Computed values

compound  symmetry  functional  remark  result
the Σ13 (320)[001] symmetric tilt grain boundary in diamond-cubic C  -  r²SCAN  -  r_min(C–C) 1.47 angstrom
Σ11 (332)[1-10] symmetric tilt grain boundary in rock-salt TaC  -  r²SCAN  a lower structure may exist  min. C-C interatomic distance, d_min 1.42 angstrom; minimum C-Ta distance 2.10 angstrom; min. Ta-Ta interatomic distance, d_min 2.72 angstrom
Nb4C3  Pm-3m  rev-vdW-DF2  has imaginary modes  d_min(C-C) 3.140 angstrom; minimum C-Nb distance 2.220 angstrom; d_min(Nb-Nb) 3.140 angstrom
(20-25) twin boundary in WC-type WC  -  r²SCAN  a lower structure may exist  min. C-C interatomic distance, d_min 1.52 angstrom; minimum C-W distance 2.03 angstrom; min. W-W interatomic distance, d_min 2.77 angstrom